First-principles data

## HfO2 (Pca21), C on O's site, on the O site with 4 Hf neighbours at a mean 2.18 Å, net spin 1 μB at charge -1 and 0 μB at charge -2
r2SCAN meta-GGA results
remark: such values missed their lab check
emission width at 0 K (electron capture at charge -1): 0.49 eV
emission width at 0 K (hole capture at charge -2): 0.47 eV